Within PBE0-D3(BJ)//ωB97X-D3(BJ), the gas-phase dissociative electron attachment e⁻ + Mo(MeCp)(CO)(NO) → Mo(CO)(NO) + MeCp⁻ (remark: not checked against measurements; the double hybrid and the other functionals disagree; a ground state's spin is unsure) is found to have a 0 K thermochemical limit for the reaction of 2.85 eV.
the reaction SiF2* → SiF* + F* on Ir(211) was studied in RPBE//rev-vdW-DF2 (remark: not checked against measurements), where its reaction energy with each species adsorbed separately equals 0.20 eV.